Computed values

According to r²SCAN+rVV10//rev-vdW-DF2, the reaction Cu(iPr-amd)* → Cu(CH3CH(CH2)NC(CH3)NCH(CH3)CH3)* + H* on Al-terminated θ-CuAl2(001) precovered with 5.5 C2H5 per nm² (1.83 nm² cell, iPr-amd: N,N'-diisopropylacetamidinate) (remark: the same calculation in rev-vdW-DF2 missed its lab check on clean surfaces' barriers; the surface itself rearranges; the layer rearranges into a higher form than its reference, and a lower one may exist; an adsorbed state may be short-lived) has a reaction barrier measured from the adsorbed reactant of 1.90 eV. According to r²SCAN+rVV10//rev-vdW-DF2, NH3(ad) → NH2(ad) + H(ad) on EtCp/Rh(211) (EtCp precoverage 1.7 × 10¹⁴ cm⁻²) (1.78 nm² cell) (remark: the same calculation in rev-vdW-DF2 missed its lab check on clean surfaces' barriers; the slab's lower magnetic state isn't used) has a reaction barrier measured from the adsorbed reactant of 0.93 eV and a transition-state energy relative to the separately adsorbed products of 1.43 eV. At the RPBE//rev-vdW-DF2 level, the reaction Ir(MeCp)(cod)* → Ir(cod)* + (MeCp)* on Ir(100) (cod: 1,5-cyclooctadiene) (remark: the path may rise further; only an estimate, as no saddle converged) shows a reaction barrier measured from the adsorbed reactant of 0.23 eV and an E_a,app (from the gas-phase reactant) of 0.33 eV. At the rev-vdW-DF2 level, the reaction Ru(C2H5)Cp(CO)2* → Ru(C2H5)(CO)2* + (Cp)* on Ru(0001) precovered with 5.0 C2H5 per nm² (1.59 nm² cell) (remark: this method missed its lab check on clean surfaces' barriers; the layer rearranges into a higher form than its reference, and a lower one may exist; the search may have missed a lower arrangement of the layer; only an estimate, as no saddle converged) shows a reaction barrier measured from the adsorbed reactant of 1.91 eV and an E_a,app (from the gas-phase reactant) of 0.77 eV.